Q: What does DFT-PBEsol give for a dilute Co solute in Sc3Si5 [P-62m]?
A: The dilute heat of solution of Co is -0.57 eV, the Co solution enthalpy at saturation is 0.94 eV and the ΔV_rel(Co) is -2.0 Å3.